r²SCAN run on ordered CdS0.25Se0.75 (Pm, monoclinic), ε_biax = -0.8% in the (001) plane finished: total energy per atom referenced to zero strain = 0.779 meV atom⁻¹, average in-plane stress (σ_xx + σ_yy)/2 (tensile > 0) = -0.560 GPa
WC run on ordered Ta2W0.5Mo0.5 (P4/mmm, tetragonal) finished: N(E) within ~0.2 eV of E_F = 0.967 states/eV per atom